DFT results

Formula  System  Theory  Remark  Result
reaction Ru(Me-amd)(CO)* → Ru(CO)* + Me-amd* on Ru(0001) precovered with 9.8 O per nm²  1.02 nm² cell, Me-amd: N,N'-dimethylacetamidinate  rev-vdW-DF2  this method puts whole depositions too far uphill  ΔrE for separately adsorbed species 0.05 eV
dissociation of adsorbed AlHF into adsorbed AlF and H on Mo(110)  -  RPBE//rev-vdW-DF2  this method puts whole depositions too far uphill  ΔrE for separately adsorbed species -0.32 eV
F/Si(111) at a coverage of one F on every top-layer Si atom  etch step (*Si)2SiF2 + HCl(g) → (*Si)SiClF2 + *SiH (HCl breaking the Si-Si back bond; once the site has reacted with 1 F2), 1.15 nm² cell  HSE06-D3(BJ)//r2SCAN+rVV10  not checked against measurements; an adsorbed atom starts beneath the surface; other bonds change too  ΔE (separated reactants → product) -0.54 eV
amorphous SiO2 film surface with an areal OH density of 4.1/nm²  reaction O-[C5H13O2Si]* + MoO2Cl2 → O-MoOCl2(O[C5H13O2Si])* at a full inhibitor layer of trimethoxy(propyl)silane (bound by Si(nPr)(OMe)3 + H* → SiC5H13O2* + CH4O; 2.8 per nm²), less one molecule per cell,, 1.45 nm² cell  rev-vdW-DF2//r2SCAN+rVV10  not checked against measurements; one patch of a glass that a learned potential made; the slab has a lower form  energy of the adsorbed products relative to the separated reactants 0.00 eV
surface reaction SiClF2_ads → SiClF_ads + F_ads on NiSi(111), Ni/Si termination  -  rev-vdW-DF2  not checked against measurements  ΔrE for separately adsorbed species -0.36 eV
amorphous Si3N4 with 4.3 NH2 and 4.3 NH per nm²  reaction [C2H3O2]* + Hf(OtBu)4 → OtBu* + [C2H3O2]Hf(OtBu)3 (Hf(OtBu)4 = tetrakis(tert-butoxo)hafnium) at a full inhibitor layer of acetic acid (bound by AcOH + NH2* → C2H3O2* + NH3; 4.3 per nm²), less one molecule per cell,, 1.16 nm² cell  r2SCAN+rVV10  not checked against measurements; its edge-sharing tetrahedra may be unusually reactive; one patch of a glass that a learned potential made; the slab has a lower form  energy of the adsorbed products relative to the separated reactants -1.02 eV; reaction energy including product desorption, relative to the separated reactants -0.47 eV
RhCl2* dissociation to RhCl* + Cl* on Cl/Rh(211) with an initial coverage of 3.7 Cl atoms/nm²  1.07 nm² cell  r2SCAN+rVV10//rev-vdW-DF2  this method puts whole depositions too far uphill; the slab's lower magnetic state isn't used  ΔrE for separately adsorbed species -0.02 eV
step IrF* + H* → Ir* + HF* on the Al/Ir-terminated IrAl(110) surface  -  rev-vdW-DF2  this method puts whole depositions too far uphill  ΔrE for separately adsorbed species 1.17 eV